{"compound": "hydroxylated MgO(111) (13.1 bridging OH/nm²)", "system": "Cl atom (bonded to Si; one of 2 alike) of intact adsorbed SiCl4, surface coverage 1.09 nm⁻²", "method": "r2SCAN ΔSCF on r2SCAN+rVV10 geometries", "remark": "not checked against measurements; a bond of the surface opens", "ΔBE(Cl 2p3/2) vs. Cl bonded to Si in SiCl4(g) [eV]": -4.44, "initial-state component of the Cl 2p3/2 binding energy shift with respect to Cl bound to Si in gaseous SiCl4 [eV]": -3.43, "screening term in ΔEB(Cl 2p3/2) relative to Si-bound Cl in SiCl4(g) [eV]": -1.01}
{"compound": "pristine Ru(0001)", "system": "Cl atom (bonded to Ta, and to 2 Ru of the surface; one of 2 alike) of intact adsorbed TaCl5, surface coverage 0.99 nm⁻²", "method": "PBEsol ΔSCF on r2SCAN+rVV10 geometries", "remark": "not checked against measurements", "Cl 2p3/2 binding energy shift relative to Cl bonded to Ta in gas-phase TaCl5 (2.32 Å from its heavy neighbor), with the adsorbate-free surface's work function added [eV]": -1.35}